Calculated properties

Task: estimate the PBEsol result for Ta3Nb4Ir6 (space group R-3m).
Answer: computed VBM–CBM gap 0.00 eV

Q: What does r²SCAN+rVV10 give for In3S4 (space group #12) (in the unit cell of Bi3S4)?
A: The computed VBM–CBM gap is 0.00 eV.